Computed values

* rutile SnO2 [P42/mnm], Mo on Sn's site, in its lowest form at each charge: hybrid DFT (HSE06) (remark: the supercell may bias an open shell's anisotropy; not checked against measurements) dE_f/dε for biaxial strain in the (001) plane, tension positive, q = 0 42 meV/%, slope of defect formation energy vs. axial tensile strain, uniaxial stress in the [100] direction, q = 0 9 meV/%